{"compound": "tetragonal MgNb₂Rh₃ (110)", "space_group": "No. 123", "system": "6.2 Å thick film", "method": "HSE06", "work function [eV]": 4.46}